gaseous InPhCl2, name: dichloro(phenyl)indium by PBE0-D3(BJ)//ωB97X-D3(BJ) (remark: not checked against measurements) => IE_v 9.60 eV, IE_ad 9.27 eV, electron affinity at the fixed neutral geometry 0.52 eV, electron affinity (adiabatic) 1.73 eV, anion vertical electron detachment energy (VEDE) 2.74 eV
amorphous SiO2 surface with an OH density of 4.1 nm⁻², reaction O-H* + HfCp(NMe2)3 → O-Hf(C5H5)(NMe2)2* + HNMe2 (HfCp(NMe2)3 = (cyclopentadienyl)tris(dimethylamido)hafnium) at a full inhibitor layer of acetic acid (bound by AcOH + OH* → C2H3O2* + H2O; 3.4 per nm²), less one molecule per cell,, A = 1.45 nm² per cell by ωB97M-V//r²SCAN+rVV10 (remark: not checked against measurements; one patch of a glass that a learned potential made; the slab has a lower form) => reaction energy from the separated reactants to the adsorbed products -1.86 eV, reaction energy between isolated reactants and isolated products -1.29 eV
an isolated pair of neutral Sn and Ta atoms, lowest electronic state found by scalar-relativistic r²SCAN => energy of the second-lowest electron configuration found relative to the lowest at r = 2.2 Å 0.04 eV, energy of the second-lowest electron configuration found relative to the lowest at r = 2.4 Å 0.05 eV
orthorhombic V2B3 in #63 by rev-vdW-DF2 (remark: not checked against measurements) => harmonic formation enthalpy at 298 K -0.810 eV per atom
the aqueous cleavage of the Si-N bond of Si(OSi(OH)3)(OH)2-NHSiH3 (a cluster model of nitride with silica on it) by OH⁻, 3 further explicit waters, etchant at 1 mol/L, associative path by PBE0-D3(BJ)/SMD//B3LYP-D4 (remark: this method missed its lab check; the change with temperature is unreliable; ωB97M-V's Si-N barriers are far below those from measured etch rates) => decadic logarithm of the Eyring–Polanyi rate per bond in s⁻¹ at 80 °C with etchant at 1 mol dm⁻³ 3.6
Ru + Cd system (two neutral atoms in free space), pair energy minus the sum of the isolated-atom energies, lowest state found by scalar-relativistic ωB97M-V (remark: not checked against measurements) => two-body interaction energy at 0.35 Å separation 8356.7 eV, two-body interaction energy at 0.4 Å separation 5726.6 eV, two-body interaction energy at 0.45 Å separation 4094.8 eV, two-body interaction energy at 0.5 Å separation 3030.5 eV, two-body interaction energy at 0.6 Å separation 1733.5 eV, two-body interaction energy at 0.7 Å separation 1000.2 eV
reaction MoF5(g) + 13/2 SiH2I2(g) → MoSi2(s) + 5/4 SiF4(g) + 13/4 SiI4(g) + 13/2 H2(g) by RPBE//rev-vdW-DF2 (remark: this method missed its lab check, putting depositions too far uphill) => reaction energy without zero-point or thermal corrections -6.09 eV, Gibbs free energy change at 200 °C for gaseous reactants and products each at 1 bar -7.07 eV, Gibbs free energy change at 300 °C for gaseous reactants and products each at 1 bar -7.24 eV, Gibbs free energy change at 400 °C for gaseous reactants and products each at 1 bar -7.42 eV
P42/nmc tetragonal Hf0.5Zr0.5O2, Sc on 6.25% of cation sites, compensating O vacancies on 1.56% of O sites, fully relaxed Hf15Zr15Sc2O63 supercell, one special quasi-random structure by HSE (remark: not checked against measurements) => min(apc, bpc, cpc) 5.070 Å, intermediate pseudo-cubic cell parameter 5.070 Å, largest pseudocubic lattice parameter 5.174 Å
fluorinated beta-Ga2O3(010), 11.6 F/nm², reaction Ga(Me2amd)2* + F* + H(Me2amd)(g) → Ga(Me2amd)3* + HF(g) (Me2amd = N,N'-dimethylacetamidinate) at a top Ga atom (originally bonded to 3 F and 2 O), surface area of 1.37 nm² per cell by RPBE//r²SCAN+rVV10 (remark: not checked against measurements; a state is an ion pair, not a neutral adsorbed molecule; a state may be metastable; the surface is metastable, as it has a lower form) => reaction energy of ligand uptake 0.16 eV
conversion of adsorbed ethylcyclopentadiene to surface-bound ethylcyclopentadienyl and atomic hydrogen on Ir(111), EtCpH: 1-ethylcyclopentadiene by rev-vdW-DF2 (remark: this method missed its lab check) => forward activation barrier from the adsorbed reactant 0.65 eV, transition-state energy referenced to the vapor-phase reactant -1.91 eV
InAs (F-43m) with Sc on 6.25% of the In sites (1.1×10²¹ cm⁻³), periodic array of neutral dopants, at the undoped r2SCAN+rVV10 lattice, no spin-orbit coupling by HSE06 on r²SCAN geometries (remark: not checked against measurements) => mean energy of the third-lowest Sc d level in the conduction band (above the valence band edge) 3.91 eV, bottom of the third-lowest Sc d level in the conduction band (above the valence band edge) 3.86 eV, top of the third-lowest Sc d level in the conduction band (above the valence band edge) 3.96 eV, filling of the third-lowest Sc d level in the conduction band 0.0 %, share on Sc of the third-lowest Sc d level in the conduction band 45 %
bixbyite In2O3, interstitial hydrogen atom by HSE => nearest-neighbour H–O distance, charge state +1 0.99 Å
Hf(CH3)2 on Si-terminated HfSi(210) (b < c < a setting) by r²SCAN+rVV10//rev-vdW-DF2 (remark: the same calculation in rev-vdW-DF2 missed its lab check) => formation energy, ΔE_form, using solid Hf, CH4 gas and H2 gas as references 0.34 eV
4-layer stack of GaS in AbbA BccB CaaC AbbA stacking, stacking order: bottom → top, anions: uppercase by rev-vdW-DF2 (remark: not checked against measurements) => VBM relative to the vacuum level above -5.941 eV, conduction band edge Ec relative to the vacuum level on the upper side -4.198 eV
B20 RhSi in P213, r2SCAN structure by LAK => ρλ at constant λ 77.5 ×10⁻¹⁶ Ω m²
gaseous MoCl2(PMe3)⁻, sextet, anion of: dichloro(trimethylphosphine)molybdenum by ωB97X-D3(BJ) (remark: a ground state's spin is unsure) => zero point energy (ZPE) 3.176 eV
SiF3-OSi(OH)3 + OH⁻ + N(CH3)4⁺ reaction (aqueous, Si-O cleavage, SiO2 cluster model), explicit solvation by 3 extra waters, 1 molar etchant in preassociated form, associative channel by PBE0-D3(BJ)/SMD//B3LYP-D4 (remark: this method missed its lab check; the change with temperature is unreliable) => log₁₀(k_TST/s⁻¹) per bond (80 °C, [preassociated etchant] = 1 M) 2.5
P42/nmc tetragonal HfO2, Sc on 12.5% of cation sites, compensating O vacancies on 3.12% of O sites, 0% biaxial strain relative to the polar phase's (111) plane, lowest-energy orientation for this phase, one Hf28Sc4O62 SQS cell by GGA-PBEsol (remark: the same calculation in r2SCAN+rVV10 missed its lab check; the tetragonal cell is distorted, and is tetragonal only on average) => one third of the trace of the static dielectric tensor at fixed strain 31.9, strain-clamped static relative permittivity normal to the film, c axis at about 55° to the normal 28.0, lowest principal static dielectric constant at constant strain 21.0, intermediate principal clamped static permittivity ε^S 32.2, largest principal low-frequency dielectric constant, clamped (fixed strain) 42.6
SiO2/GaN (polar faces), N atom (bonded to 3 Ga at 1.84 Å; 0.0 Å from the defect's centre; 1.0 Å into the GaN from the interface at the N face (000-1) of GaN) at an N dangling bond (backed by three Ga) (charge -1; 1.0 Å into the GaN from the interface at the N face (000-1) of GaN) in a stack by PBEsol ΔSCF on HSE06 geometries (remark: atoms' shifts narrowly missed their lab check; one small model of the interface) => defect-induced shift in the N 1s binding energy of the same atom -2.46 eV, initial-state part of the defect-induced N 1s BE shift (same atom, with vs. without the defect) -2.02 eV, final-state (screening) contribution to the N 1s binding energy shift relative to the same atom in the defect-free structure -0.44 eV
gas-phase ion-pair formation e⁻ + Zr(MeCp)2Me(OMe) → Zr(MeCp)2Me⁺ + OCH3⁻ + e⁻ by B2GP-PLYP-D3(BJ)//ωB97X-D3(BJ) (remark: not checked against measurements) => thermodynamic threshold energy at 0 K 8.48 eV
wurtzite ZnO, substitutional aluminum impurity at the zinc site by HSE (remark: a further charge may be stable; this method missed its lab check) => highest stable defect charge state 1 e, lowest stable charge state 0.00 e
tetragonal BaNi2P2 in #139, DFT-r2SCAN optimised crystal structure by GGA-PBEsol => average carrier speed at the Fermi level 5.16 ×10⁵ m/s
chlorine-covered silicon (001) 2×1 surface, reaction PH3(g) + Cl* → PH2* + HCl(g) (exchange with a surface group; the two bonds swap partners) at a surface Ge atom next to Si, A = 2.36 nm² per surface cell by RPBE//r²SCAN+rVV10 (remark: not checked against measurements) => ΔE‡ (from the adsorbed state) 1.42 eV, apparent activation energy (TS relative to the separated reactants) 1.48 eV, Ea,rev (from an intermediate) 0.20 eV
bare Rh(111) surface, O atom (in C4MoO4; bonded to C; O-C 1.14 Å; one of 2 alike) of reacted Mo(CO)6 (split into C4MoO4 (on Rh) and 2 × CO (on Rh)), adsorbed at a surface density of 1.01 × 10¹⁴ per cm² by r²SCAN ΔSCF on r²SCAN+rVV10 geometries (remark: not checked against measurements; other products may be lower) => initial-state part of the O 1s shift (relative to O bonded to C in gaseous hexacarbonylmolybdenum, after adding the adsorbate-free surface's work function) -0.64 eV
hydroxylated (-111) face of monoclinic-phase HfO2 bearing 2.3 terminal and 2.3 bridging OH groups per square nanometer, surface Hf atom (bonded to 6 O, and to O of the adsorbate; 1.8 Å below the adsorbate-free surface's top heavy atom; one of 2 alike) beside reacted BuPO3H2 (split into C4H10O3P (on Hf) and H (on O)), adsorbed at a surface density of 0.76 × 10¹⁴ per cm² by PBEsol ΔSCF on r²SCAN+rVV10 geometries (remark: its lab check passed, but had no case like this; its calibration, in a metal, may not carry over; other products may be lower; less sure for a transition metal in a compound) => EB(Hf 4f7/2) (adsorbate-free surface E_vac = 0, calibrated to one experimental line) 21.08 eV
gas-phase dissociative ionization e⁻ + GeCl(NMe2) → GeCl⁺ + NMe2 + 2 e⁻ by CCSD(T)//ωB97X-D3(BJ) (remark: not checked against measurements) => thermodynamic threshold energy at 0 K 10.80 eV
gas-phase electron-impact dissociative ionization e + H2CS → HCS⁺ + H + 2e by ωB97M-V//ωB97X-D3(BJ) (remark: not checked against measurements) => thermodynamic threshold energy at 0 K 11.49 eV
NbF5 + Al(C2H5)3 → Nb(C2H5)F4 + Al(C2H5)2F (gas-phase ligand exchange) by PBE0-D3(BJ)//ωB97X-D3(BJ) (remark: not checked against measurements) => ΔH of reaction at 298 K -51.8 kJ/mol
MFM capacitor at V = 0 (film: Pca21 Hf0.5Zr0.5O2 (001), both electrodes: Mo (110)), 8 cation planes thick, ordered alloy, bcc Mo strained to fit the film, abrupt single-domain model, polarization counted from cubic fluorite, with 1/2 O removed and 1/2 F added for each outermost cation at its top interface, polarized toward the top interface by LDA on r²SCAN+rVV10 geometries (remark: the same calculation in HSE06 missed its lab check) => electron injection barrier at the electrode from which the polarization points away 1.36 eV, electron injection barrier at the electrode to which the polarization points 1.21 eV, depth of the valence-band maximum below the electrode Fermi level (P away from the interface) 2.63 eV, hole Schottky barrier height with polarization pointing toward the interface 2.78 eV
non-crystalline In–Ga–Zn oxide with [In]:[Ga]:[Zn] = 1:1:4, O atom (bonded to 1 In and 3 Zn; 3.35 Å from the defect) at an O vacancy holding one H (charge -1; as H on metal; the missing O was bonded to 1 Ga and 3 Zn; nearest metals Ga at 1.7 Å, Zn at 2.0 Å, Zn at 2.5 Å, Zn at 2.6 Å and Zn at 3.3 Å) by LAK on r²SCAN geometries (remark: such values missed their lab check; a learned potential made the glass; it may ionize in a larger cell; metals trap two of the electrons, and in HSE06 such forms are almost never as stable as charge +1; includes a lasting rearrangement of the glass) => ¹⁷O quadrupole coupling constant (C_Q) 3.94 MHz
H-terminated Ge(001)-(2×1) with a single As atom as the dimer partner of the first atom, reaction H* + H* → H2(g) (recombinative desorption) at neighbouring atoms of two dimers in one row (Ge-H and Ge-H), As left uncapped by H, simulation cell 2.56 nm² in area by r²SCAN+rVV10 => ZPE correction to the barrier -0.07 eV, zero-point vibrational contribution to the energy of reaction to the separated products -0.14 eV
gas-phase dissociative electron attachment e⁻ + tBuI → CH3CICH3⁻ + CH3, parent molecule: tert-butyl iodide by r²SCAN-D4//ωB97X-D3(BJ) (remark: not checked against measurements) => thermodynamic threshold energy at 0 K 2.58 eV